Computed values

Q: What does PBEsol, on the structure from r2SCAN give for rubidium ozonide (P2₁/c)?
A: The ε_∞ (PBEsol) is 2.58.

Task: estimate the PBEsol, on the structure from B3LYP result for NaAlTe₂ (I4/mcm).
Answer: ε_∞ (PBEsol) 7.01

Task: estimate the PBEsol, on the structure from r2SCANh result for strontium dioxide (I4/mmm).
Answer: ε_∞ (PBEsol) 3.35

Task: estimate the PBEsol, on the structure from r2SCAN+U result for Mn₂Ti₃O₈ (C2/m).
Answer: ε_∞ (PBEsol) 6.73